Computed values

According to r²SCAN, UCoSi2 (Cmcm) (no spin) has an average volume per atom of 15 Å³ per atom. According to PBE, Na2Li2Ba (No. 139) has an average volume per atom of 37 Å³ per atom. At the vdW-DF-cx level, TlTaSBr4 (No. 5) shows an average volume per atom of 29 Å³ per atom. At the r2SCAN+U level, Cs2TlCrF6 (No. 225) shows an average volume per atom of 19 Å³ per atom. According to r2SCAN+U, BaV2O5F (P1) has an average volume per atom of 15 Å³ per atom. At the optB86b-vdW level, Rb2PdS3 (No. 15) shows an average volume per atom of 27 Å³ per atom. According to r²SCAN, RbAcCdTe3 (No. 63) has an average volume per atom of 41 Å³ per atom. According to r²SCAN, LuNiSi (P-62m) has an average volume per atom of 16 Å³ per atom. According to r2SCAN+rVV10, LiRuO3 (R3c) has an average volume per atom of 10 Å³ per atom. At the PBE level, Cs3TaTe4 (R3c) shows an average volume per atom of 50 Å³ per atom. According to r2SCAN+rVV10, CsTl4BrF4 (R-3m) has an average volume per atom of 24 Å³ per atom. At the r²SCAN level, Mg4TlAs3 (P4/mmm) shows an average volume per atom of 25 Å³ per atom.